DFT results

We ran r²SCAN on Ba₂BiGa₁₁O₂₀ (Cm) and found that its Ba 5p PDOS per atom integrated over occupied states is 5.9, its band center ε_5p − E_VBM of occupied Ba states is -10.06 eV, its Bi 6s PDOS per atom integrated over occupied states is 1.7, its band center ε_6s − E_VBM of occupied Bi states is -8.06 eV, its Bi 6p PDOS per atom integrated over occupied states is 1.3 and its band center ε_6p − E_VBM of occupied Bi states is -3.03 eV.
When CeAu₂Al₂ (P4/nmm) is calculated with r²SCAN, the Al 3p PDOS per atom integrated over occupied states is 2.3 and the DOS-weighted average of E − E_F over occupied Al 3p states is -3.03 eV.
We ran r²SCAN on CaLaPd₄Al₂ (P6̄m2) and found that its La 5d PDOS per atom integrated over occupied states is 2.0, its DOS-weighted average of E − E_F over occupied La 5d states is -2.46 eV, its La 4f PDOS per atom integrated over occupied states is 0.2, its DOS-weighted average of E − E_F over occupied La 4f states is -2.36 eV, its Pd 4d PDOS per atom integrated over occupied states is 9.4 and its DOS-weighted average of E − E_F over occupied Pd 4d states is -3.36 eV.
We ran r²SCAN on BaPd₂InSi (P4/nmm) and found that its Ba 5p PDOS per atom integrated over occupied states is 5.9, its DOS-weighted average of E − E_F over occupied Ba 5p states is -13.38 eV, its Pd 4d PDOS per atom integrated over occupied states is 9.4, its DOS-weighted average of E − E_F over occupied Pd 4d states is -3.36 eV, its In 5s PDOS per atom integrated over occupied states is 1.3 and its DOS-weighted average of E − E_F over occupied In 5s states is -5.40 eV.